First-principles data

| Crystal | System | Functional | Remark | Result |
|---|---|---|---|---|
| RhH(CO)₄* → RhH(CO)₃* + CO* on NH-precovered Rh(111) (6.0 NH/nm²) | 1.01 nm² cell | harmonic transition-state theory on r2SCAN+rVV10//rev-vdW-DF2 | the same calculation in rev-vdW-DF2 missed its lab check on clean surfaces' barriers; a bond is so stretched that an adsorbate may be little more than its pieces; the layer rearranges into a higher form than its reference, and a lower one may exist; an adsorbed state may be short-lived; it may split as it lands; no saddle, as the path falls straight to the products; the slab's lower magnetic state isn't used; may be too fast, as any rise to the separated fragments isn't counted | log10 of the forward rate coefficient in s⁻¹ at 200 °C 11.1; log10 of the forward rate coefficient in s⁻¹ at 300 °C 11.4; log10 of the forward rate coefficient in s⁻¹ at 400 °C 11.6 |
| N₂H₄(ads) → NH₂NH(ads) + H(ads) on Mo(110) at a (CH₃)₃CN precoverage of 2.9 nm⁻² | 1.75 nm² cell | harmonic transition-state theory on RPBE//rev-vdW-DF2 | - | log10 of the forward rate coefficient in s⁻¹ at 200 °C 8.9; log10 of the forward rate coefficient in s⁻¹ at 300 °C 9.7; log10 of the forward rate coefficient in s⁻¹ at 400 °C 10.2; log10 of the backward rate constant in site⁻¹ s⁻¹ at 300 °C and unit coverages -2.9 |
| the reaction Ir(EtCp)(CO)2* → Ir(CO)2* + (EtCp)* on Ir(111) | - | harmonic transition-state theory on RPBE//rev-vdW-DF2 | an adsorbate's ring lies on the surface, and has nearly left its metal | log10 of the forward rate coefficient in s⁻¹ at 200 °C 10.2; log10 of the forward rate coefficient in s⁻¹ at 300 °C 10.7; log10 of the forward rate coefficient in s⁻¹ at 400 °C 11.1 |
| conversion of adsorbed Al(CH₃)₂Cl and adsorbed Ti(CH₃)Cl₃ into adsorbed Al(CH₃)₂Cl₂ and adsorbed Ti(CH₃)Cl₂ on Al-terminated Al₃Ti(110) | - | harmonic transition-state theory on rev-vdW-DF2 | this method missed its lab check on barriers; an adsorbate has partly split; further bonds break past the saddle | log10 of the forward reaction rate per site in s⁻¹ at unit coverages and 200 °C 4.7; log10 of the forward reaction rate per site in s⁻¹ at unit coverages and 300 °C 6.1; log10 of the forward reaction rate per site in s⁻¹ at unit coverages and 400 °C 7.0 |
| Al(C₂H₅)F₂(ads) → AlF₂(ads) + C₂H₅(ads) on mixed-terminated (Al/Ru) RuAl(110) | - | harmonic transition-state theory on rev-vdW-DF2 | this method missed its lab check on barriers | log10 of the forward rate coefficient in s⁻¹ at 200 °C 12.4; log10 of the forward rate coefficient in s⁻¹ at 300 °C 12.5; log10 of the forward rate coefficient in s⁻¹ at 400 °C 12.5; log10 of the backward rate constant in site⁻¹ s⁻¹ at 300 °C and unit coverages 10.1; reactive sticking coefficient at 300 °C (log10) 0.0 |
| reaction Al(CH3)2Cl* → Al(CH3)2* + Cl* on Al-terminated θ-CuAl2(001) precovered with 2.2 Me-amd per nm² | 1.83 nm² cell, Me-amd: N,N'-dimethylacetamidinate | harmonic transition-state theory on r2SCAN+rVV10//rev-vdW-DF2 | the same calculation in rev-vdW-DF2 missed its lab check on clean surfaces' barriers; the layer rearranges into a lower form than its reference; the layer has a lower arrangement that the search missed; counts from the reactant's rearranged layer; the top may be too high, as its layer is in a higher form than the reactant's; may be too fast, as any rise to the separated fragments isn't counted | log10 of the forward rate coefficient in s⁻¹ at 200 °C 8.7; log10 of the forward rate coefficient in s⁻¹ at 300 °C 9.5; log10 of the forward rate coefficient in s⁻¹ at 400 °C 10.0 |
| reaction Al(EtCp)I* → AlI* + (EtCp)* on Al-terminated NiAl(100) | - | harmonic transition-state theory on rev-vdW-DF2 | this method missed its lab check on barriers; an adsorbate's ring lies on the surface, and has nearly left its metal; the barrier may be far too high, as the path may not begin at the reactant's lowest pose | log10 of the forward rate coefficient in s⁻¹ at 200 °C 8.1; log10 of the forward rate coefficient in s⁻¹ at 300 °C 9.2; log10 of the forward rate coefficient in s⁻¹ at 400 °C 10.0 |
| reaction SiH₄* + F* → SiH₃* + HF* on Si-terminated TaSi₂(10-12) precovered with 15.7 F per nm² | 1.53 nm² cell | harmonic transition-state theory on rev-vdW-DF2 | this method missed its lab check on clean surfaces' barriers; the surface itself rearranges; the layer rearranges into a lower form than its reference; an adsorbed state may be short-lived; it may split as it lands; the layer rearranges into a higher form than its reference, and a lower one may exist; the layer has a lower arrangement that the search missed; the search may have missed a lower arrangement of the layer; may include a further rebuilding of the surface; a lower path, on which other bonds change too, may exist | log10 of the forward reaction rate per site in s⁻¹ at unit coverages and 200 °C -20.3; log10 of the forward reaction rate per site in s⁻¹ at unit coverages and 300 °C -14.8; log10 of the forward reaction rate per site in s⁻¹ at unit coverages and 400 °C -10.9 |
| the reaction SiH2N(CH3)2* → N(CH3)2* + SiH2* on Mo/Si-terminated tetragonal MoSi2(110) | - | harmonic transition-state theory on rev-vdW-DF2 | this method missed its lab check on barriers | log10 of the forward rate coefficient in s⁻¹ at 200 °C 7.1; log10 of the forward rate coefficient in s⁻¹ at 300 °C 8.1; log10 of the forward rate coefficient in s⁻¹ at 400 °C 8.8; log10 of the backward rate constant in site⁻¹ s⁻¹ at 300 °C and unit coverages 6.2 |
| Si₃H₈* → SiH₃SiH₂SiH₂* + H* on Ni/Si-terminated NiSi(111) with 1.3 iPr-amd per nm² | 1.54 nm² cell, iPr-amd: N,N'-diisopropylacetamidinate | harmonic transition-state theory on optB88-vdW//rev-vdW-DF2 | the same calculation in rev-vdW-DF2 missed its lab check on clean surfaces' barriers; an adsorbed state may be short-lived; only a state on top of the layer, and a chemisorbed one may have been missed; it may split as it lands; getting through the layer probably has a higher barrier | log10 of the forward rate coefficient in s⁻¹ at 200 °C 9.7; log10 of the forward rate coefficient in s⁻¹ at 300 °C 10.0; log10 of the forward rate coefficient in s⁻¹ at 400 °C 10.3 |
| the reaction SiH2Cl2* → SiH2Cl* + Cl* on Si-terminated NbSi2(10-12) precovered with 9.1 Cl per nm² | 1.53 nm² cell | harmonic transition-state theory on optB88-vdW//rev-vdW-DF2 | the same calculation in rev-vdW-DF2 missed its lab check on clean surfaces' barriers; the surface itself rearranges; the layer rearranges into a lower form than its reference; an adsorbed state may be short-lived; it may split as it lands; the layer has a lower arrangement that the search missed; counts from the reactant's rearranged layer; the top may be too high, as its layer is in a higher form than the reactant's; the search may have missed a lower arrangement of the layer; may include a further rebuilding of the surface; only an estimate, as no saddle converged | log10 of the forward rate coefficient in s⁻¹ at 200 °C -9.8; log10 of the forward rate coefficient in s⁻¹ at 300 °C -6.3; log10 of the forward rate coefficient in s⁻¹ at 400 °C -3.9 |
| SiH₂Cl₂* → SiH₂Cl* + Cl* on Co/Si-terminated CoSi(100) with 1.3 iPr-amd per nm² | 1.56 nm² cell, iPr-amd: N,N'-diisopropylacetamidinate | harmonic transition-state theory on optB88-vdW//rev-vdW-DF2 | the same calculation in rev-vdW-DF2 missed its lab check on clean surfaces' barriers; it may split as it lands; the barrier may be too high, as the path starts above the reactants' lowest state | log10 of the forward rate coefficient in s⁻¹ at 200 °C 6.2; log10 of the forward rate coefficient in s⁻¹ at 300 °C 7.4; log10 of the forward rate coefficient in s⁻¹ at 400 °C 8.3 |
| the reaction SiH3N(CH3)2* → SiH2N(CH3)2* + H* on Si-terminated PtSi(011) (axes b < a < c) precovered with 3.8 PF3 per nm² | 1.58 nm² cell | harmonic transition-state theory on r2SCAN+rVV10//rev-vdW-DF2 | the same calculation in rev-vdW-DF2 missed its lab check on clean surfaces' barriers; the layer rearranges into a lower form than its reference; counts from the reactant's rearranged layer; may be too fast, as any rise to the separated fragments isn't counted | log10 of the forward rate coefficient in s⁻¹ at 200 °C 4.1; log10 of the forward rate coefficient in s⁻¹ at 300 °C 5.5; log10 of the forward rate coefficient in s⁻¹ at 400 °C 6.5 |
| elementary step *Zn(C₂H₅) + *H → *Zn + *C₂H₆ over Pt(111) | - | harmonic transition-state theory on RPBE//rev-vdW-DF2 | - | log10 of the forward reaction rate per site in s⁻¹ at unit coverages and 200 °C 1.1; log10 of the forward reaction rate per site in s⁻¹ at unit coverages and 300 °C 3.1; log10 of the forward reaction rate per site in s⁻¹ at unit coverages and 400 °C 4.4; log10 of the backward rate constant in site⁻¹ s⁻¹ at 300 °C and unit coverages 3.2 |
| reaction HCl* → Cl* + H* on Si-terminated NiSi₂(111) precovered with 5.2 Cl per nm² | 1.15 nm² cell | harmonic transition-state theory on r2SCAN+rVV10//rev-vdW-DF2 | the same calculation in rev-vdW-DF2 missed its lab check on clean surfaces' barriers | log10 of the forward rate coefficient in s⁻¹ at 200 °C 9.4; log10 of the forward rate coefficient in s⁻¹ at 300 °C 9.9; log10 of the forward rate coefficient in s⁻¹ at 400 °C 10.3; log10 of the backward rate constant in site⁻¹ s⁻¹ at 300 °C and unit coverages 0.9 |
| reaction Al(CH3CH(CH2)CH3)2* + ZrCpCl3* → Al(CH3CH(CH2)CH3)2Cl* + ZrCpCl2* on Al-terminated D023-ZrAl3(110) | - | harmonic transition-state theory on optB88-vdW//rev-vdW-DF2 | the same calculation in rev-vdW-DF2 missed its lab check on barriers; only an estimate, as no saddle converged | log10 of the forward reaction rate per site in s⁻¹ at unit coverages and 200 °C 9.4; log10 of the forward reaction rate per site in s⁻¹ at unit coverages and 300 °C 9.9; log10 of the forward reaction rate per site in s⁻¹ at unit coverages and 400 °C 10.3; log10 of the backward rate constant in site⁻¹ s⁻¹ at 300 °C and unit coverages 7.0 |